When the neutral As vacancy (V_{As}) (site 1 of 4) in InGa₆P₃As₄ in P1 (28-atom simulation cell, with respect to the elemental phases) is calculated with r2SCAN+D3(BJ), the formation energy is 3.77 eV.